Calculations on cubic CaVO3 in Pm-3m, no. 221 (on the lattice of SrVO3) with HSE06 yield a net magnetic moment of 0.20 μB per atom.
Calculations on bcc iron in Im-3m, no. 229 (+3% biaxial strain in the (110) plane, other dimensions held) with r²SCAN yield a net magnetic moment of 2.70 μB per atom. In the lab, unstrained Fe (Im-3m) shows a saturation moment per atom of 2.22 μB (ground state).
Calculations on Fe2Ir4Pt3 in C2/m (on the lattice of Fe2Ir4Ni3) with HISS yield a net magnetic moment of 0.94 μB per atom.
Calculations on MnCo2 in Fd-3m, no. 227 with SCAN yield a net magnetic moment of 2.46 μB per atom.